Computed values

| Formula | Symmetry | System | Method | Computed band-gap energy [eV] |
|---|---|---|---|---|
| ordered Ge₀.₅Si₀.₅O₂ | P2₁, monoclinic | +1.5% strain applied along the [100] axis | HSE06@PBE | 6.1 |